DFT results

We ran r2SCAN+rVV10 on Ag1 F2 O6 S2 [P-1] and found that its occupation n_4d per Ag atom is 9.4, its VBM-referenced center of mass of the occupied Ag 4d partial DOS is -2.37 eV, its occupation n_3p per S atom is 1.3, its VBM-referenced center of mass of the occupied S 3p partial DOS is -6.65 eV, its occupation n_2p per O atom is 4.8 and its VBM-referenced center of mass of the occupied O 2p partial DOS is -3.38 eV.

We ran r²SCAN on Ag1 Ca2 Ge2 [C2/m] and found that its reflectivity at 450 nm is 48 %, its reflectivity at 550 nm is 45 %, its reflectivity at 633 nm is 40 % and its reflectivity at 650 nm is 40 %.

We ran r2SCAN+rVV10 on Bi2 Ca3 In1 N1 [Immm] and found that its formation enthalpy is -0.88 eV atom⁻¹.

We ran r2SCAN+rVV10 on Cl3 Pb1 [Pmmn] and found that its unscreened free-electron (Drude) plasma energy is 3.74 eV, its minimum unscreened plasma energy over polarizations is 0.03 eV, its energy of the lowest plasmon mode is 3.09 eV, its threshold photon energy ħω_ib for interband absorption is 4.71 eV, its spectral width of the transmission window above the plasmon is 1.62 eV and its solar absorptance α_s (opaque) is 63 %.

When FeZrBr7 [Pc] is calculated with r2SCAN+U+rVV10, the mean Bader effective charge Q_B of Fe is 1.41 e, the mean Bader effective charge Q_B of Zr is 2.21 e and the mean Bader effective charge Q_B of Br is -0.52 e.

When Sn1 Ta2 [I4/mmm] is calculated with r²SCAN, the formation enthalpy is -0.03 eV atom⁻¹.

When Li1 Sn1 Tm1 [P6_3mc] is calculated with r²SCAN, the absorption cross section per particle volume (C_abs/V) for a small sphere immersed in water, 400 to 700 nm is 17 μm²/μm³ and the absorption cross section per particle volume (C_abs/V) for a small sphere immersed in water, 700 to 1350 nm is 3.7 μm²/μm³.

We ran r2SCAN+rVV10 on Se4 Sn4 Te1 [I4/m] and found that its G-modulus is 17.5 GPa, its Young's modulus E is 46.5 GPa, its ν is 0.33, its density is 5.99 g/cm3, its B is 44.6 GPa and its elastic anisotropy index Aᵁ is 1.9.

We ran r²SCAN on ZrCoIn5 [P4/mmm] and found that its position of the reflectivity dip is 660 nm and its R at the reflectance dip is 50 %.

We ran r²SCAN on Ge2 Ir1 Mn1 Sr1 [I-4m2] and found that its maximum local spin magnetic moment μ_spin within a sphere is 3.46 μ_B.

We ran r²SCAN on Al7 Ni2 Y3 [R-3m] and found that its imaginary dielectric function ε_2 (interband only) at 3 eV is 18 and its imaginary dielectric function ε_2 (interband only) at 5 eV is 8.7.

We ran r²SCAN on Nb1 Pt14 Ta1 [P4/mmm] and found that its avg. Bader vol. (Ta) is 11.3 Å^3, its avg. Bader vol. (Nb) is 11.2 Å^3 and its avg. Bader vol. (Pt) is 16.1 Å^3.